DFT results

We ran r2SCAN on HSE06 geometries on Sn on Al's site in wurtzite AlN (space group P63mc) (charge 0, spin 1/2, about Cs symmetry, nucleus: Al with 4 N at 1.89 to 1.90 Å, 5.22 Å from the atom with the most spin) (remark: this charge is never the stable one) and found that its quadrupole coupling eQVzz/h of ²⁷Al is 1.80 MHz and its net spin on the atom (in its Voronoi cell) is 0.003 electrons.